Q: What does HSE06+D3 give for Rn (space group Fm-3m) (started as R-3m)?
A: The total energy with respect to the face-centered cubic phase is 0.00 meV per atom and the Poisson's ratio (Hill) is 0.269.

Task: estimate the PET-OMat-S (machine-learned potential) result for hcp Rh.
Answer: total energy with respect to the face-centered cubic phase 39.91 meV per atom

Task: estimate the r2SCAN+rVV10 result for Xe (space group P6_3/mmc).
Answer: total energy with respect to the face-centered cubic phase -0.04 meV per atom

Q: What does WC give for body-centered cubic Ar (remark: doubtful: it includes the strain energy of another functional's geometry)?
A: The total energy with respect to the face-centered cubic phase is 2.02 meV per atom.